{"compound": "ordered AlP0.25As0.25Sb0.5", "space_group": "Pmm2", "method": "DFT (PBEsol)", "lowest zone-centre optic mode frequency (negative when imaginary) [1/cm]": 54.04}
{"compound": "Ga", "space_group": "R-3m", "system": "at 1 gigapascals", "method": "hybrid DFT (HSE06)", "lowest zone-centre optic mode frequency (negative when imaginary) [1/cm]": 35.58}
{"compound": "Fe5Pt", "space_group": "Cmmm", "method": "DFT (r2SCAN)", "lowest zone-centre optic mode frequency (negative when imaginary) [1/cm]": 133.4}
{"compound": "LuMo2Si2", "space_group": "I4/mmm", "method": "hybrid DFT (HSE06)", "lowest zone-centre optic mode frequency (negative when imaginary) [1/cm]": -170.5}